Computed values

At the rev-vdW-DF2 level, the reaction Ru(cymene)* + O* → Ru(cyclo[C(C(CH3)2)CHCHC(CH3)CHCH])* + OH* on Ru(0001) (cymene: p-cymene) (remark: the barrier may be too low, as DFT didn't follow the whole path) shows a C-H separation at the saddle point for the dissociating bond of 1.52 Å, a length of the forming H-O bond in the transition state of 1.10 Å, a modulus of the imaginary harmonic frequency of the transition structure on a rigid slab of 580 1/cm, a net QTAIM charge on the adsorbate in the transition state of -0.41 e and a ZPE correction to Ea,fwd of -0.16 eV.
According to rev-vdW-DF2, hfac ligand decomposition on Ir(111) (hfac* → CF3C(O)CC(CF3)O* + H*) (hfac: hexafluoroacetylacetonate) has a C-H separation at the saddle point for the dissociating bond of 1.54 Å, a modulus of the imaginary harmonic frequency of the transition structure on a rigid slab of 864 1/cm, a net QTAIM charge on the adsorbate in the transition state of -1.08 e and a ZPE correction to Ea,fwd of -0.17 eV.
At the rev-vdW-DF2 level, the reaction CH2CH* → C2H2* + H* on Mo/Si-terminated tetragonal MoSi2(110) shows a C-H separation at the saddle point for the dissociating bond of 1.57 Å, a modulus of the imaginary harmonic frequency of the transition structure on a rigid slab of 724 1/cm, a net QTAIM charge on the adsorbate in the transition state of -1.66 e and a ZPE correction to Ea,fwd of -0.13 eV.
At the rev-vdW-DF2 level, the CH3 + O → CH2 + OH reaction with all species adsorbed on Rh(111) shows a C-H separation at the saddle point for the dissociating bond of 1.45 Å, a length of the forming H-O bond in the transition state of 1.32 Å, a modulus of the imaginary harmonic frequency of the transition structure on a rigid slab of 1626 1/cm, a net QTAIM charge on the adsorbate in the transition state of -0.84 e and a ZPE correction to Ea,fwd of -0.14 eV.